First-principles data

When Ga2 O12 Se3 (R3̄) is calculated with HSE06, the calculated VBM–CBM gap is 4.92 eV.
When Ga1 Mn2 Na1 Se4 (Pmn2₁) is calculated with r2SCAN+rVV10, the Mn 3d PDOS per atom integrated over occupied states is 5.3, the occupied Mn 3d band center relative to the valence band maximum is -2.27 eV, the Ga 4s PDOS per atom integrated over occupied states is 1.0, the occupied Ga 4s band center relative to the valence band maximum is -7.19 eV, the Ga 4p PDOS per atom integrated over occupied states is 1.7 and the Se 4p PDOS per atom integrated over occupied states is 4.9.